Calculations on Hg$_2$BaP$_2$ (space group P$\bar{3}$m1) with PET-MAD-S 1.6 (machine-learned potential) yield a ΔH$_f$ of -0.46 eV atom⁻¹.
With SevenNet-l3i5 (machine-learned potential), we obtain for Ni$_5$Fe$_3$ (space group Cmmm) a ΔH$_f$ of -0.09 eV atom⁻¹.